Simulation summary

Calculations on the recoil ejection of Cl from the surface of surface obtained by adding 15.9 Cl atoms per nm² to bare Ru(0001) (single recoil event of 3.496 eV, outermost Cl knocked outward at 0° to the surface normal, 1 Cl-Ru bond to the substrate, 0.76 nm² supercell at 0 K) with r2SCAN molecular dynamics yield a rise of the Cl (at 174.78 fs) of 3.53 Å.
Calculations on the recoil ejection of Cl from the surface of chlorinated monoclinic HfO$_{2}$($\bar{1}$11) bearing 2.3 terminal Cl/nm² and 6.9 μ-Cl/nm² (T = 0 K, cell area A = 1.31 nm², E$_{recoil}$ = 5.999 eV, outward and ⊥ surface, Cl bound to 3 substrate Hf atoms, height −0.47 Å relative to the topmost atom, single trajectory) with r2SCAN molecular dynamics (remark: the fragment may still share charge with the slab where its flight was stopped) yield a rise of the Cl (at 9.34 fs) of 0.52 Å, a rise of the Cl (at 19.93 fs) of 1.06 Å, a rise of the Cl (at 32.05 fs) of 1.59 Å, a rise of the Cl (at 43.55 fs) of 2.03 Å, a rise of the Cl (at 59.26 fs) of 2.55 Å and a rise of the Cl (at 76.92 fs) of 3.07 Å.
Calculations on the recoil ejection of Cl from the surface of initially bare Mo(100), then modified (added Cl: 20.2 per nm²) (kick along the outward normal to the Cl atom, which has 1 Cl-Mo bond to the surface and lies 2.27 Å below the highest atom, 0.79 nm² cell at 0 K, one trajectory after a recoil of 5.484 eV) with r2SCAN molecular dynamics yield a rise of the Cl (at 80.87 fs) of 3.57 Å, a rise of the Cl (at 96.6 fs) of 4.08 Å, a rise of the Cl (at 113.69 fs) of 4.58 Å, a rise of the Cl (at 132.02 fs) of 5.07 Å and a rise of the Cl (at 151.3 fs) of 5.55 Å.